With r2SCAN+SOC, we obtain for tetragonal GaIr4La2Pb3 (space group P-4m2, no. 115) a heat of formation of -0.3 eV/atom.
Calculations on tetragonal AlNb4Ti5 (space group P4/mmm, no. 123) with PET-OMAD-S (machine-learned potential) yield a heat of formation of 0.0 eV/atom.
With DFT (PBEsol), we obtain for orthorhombic Cs2SiZn (space group Cmcm, no. 63) a heat of formation of 0.0 eV/atom.
With PET-OMat-S (machine-learned potential), we obtain for tetragonal CaFeGe2Rh (space group I-4m2, no. 119) a heat of formation of -0.5 eV/atom.
Calculations on monoclinic Bi2La8SSeTe4 (space group C2/m, no. 12) with optB88-vdW (remark: doubtful: it includes the strain energy of another functional's geometry) yield a heat of formation of -1.6 eV/atom.
With vdW-DF3-opt2, we obtain for orthorhombic Ge5Si2Sn (space group Pmm2, no. 25) (remark: doubtful: it includes the strain energy of another functional's geometry) a heat of formation of 0.0 eV/atom.
With DFT-LDA, we obtain for tetragonal As2Cu2Pb (space group I-42d, no. 122) a heat of formation of 0.4 eV/atom.
With DFT (r2SCAN), we obtain for rhombohedral BiCs2I6In (space group R3, no. 146) (remark: doubtful) a heat of formation of -1.2 eV/atom.
Calculations on MgCd4Se5 (space group I-4) with r2SCAN-L yield a heat of formation of -0.8 eV/atom.
Calculations on rhombohedral Cu3S3TeV (space group R3m, no. 160) with OFR2 yield a heat of formation of -0.6 eV/atom.
With MS-B86bl, we obtain for trigonal HfMoS10Ti3 (space group P3m1, no. 156) (remark: doubtful: it includes the strain energy of another functional's geometry) a heat of formation of -1.1 eV/atom.
Calculations on Fe5Sn (space group P-3m1) with SCAN yield a heat of formation of 0.0 eV/atom.
With DFT-LDA, we obtain for hexagonal AgAsCa (space group P-6m2, no. 187) a heat of formation of -0.7 eV/atom.
Calculations on YNi2Sb (space group P63/mmc) with PET-OMat-S (machine-learned potential) yield a heat of formation of -0.6 eV/atom.
Calculations on hexagonal AlTiZn (space group P63/mmc, no. 194) with DFT (PBEsol) yield a heat of formation of -0.3 eV/atom.
Calculations on orthorhombic Au3Pd3V2 (space group Fmmm, no. 69) with DFT (PBEsol) yield a heat of formation of -0.1 eV/atom.
Calculations on 1T-LiS2Ti with LAK (remark: doubtful: it includes the strain energy of another functional's geometry) yield a heat of formation of -1.6 eV/atom.
Calculations on orthorhombic CaNiSi2 (space group Cmmm, no. 65) with SCAN (remark: doubtful: it includes the strain energy of another functional's geometry) yield a heat of formation of -0.6 eV/atom.
With DFT (PBE), we obtain for orthorhombic Cr2DyFe10 (space group Immm, no. 71) a heat of formation of 0.0 eV/atom.
With DFT (PBEsol), we obtain for tetragonal SbTaZr2 (space group P4/mmm, no. 123) a heat of formation of -0.4 eV/atom.
Calculations on Ti4NiAg (space group P4/mmm) with rev-vdW-DF2 (remark: doubtful: it includes the strain energy of another functional's geometry) yield a heat of formation of -0.2 eV/atom.
With DFT (r2SCAN), we obtain for rhombohedral BGa3InSb5 (space group R3m, no. 160) a heat of formation of 0.0 eV/atom.
Calculations on monoclinic Te4TiW (space group Cm, no. 8) with r2SCAN+SOC (remark: doubtful: it includes the strain energy of another functional's geometry) yield a heat of formation of -0.3 eV/atom.
With SevenNet-0 (machine-learned potential), we obtain for YIn2Ga2N5 (space group Immm) a heat of formation of -0.2 eV/atom.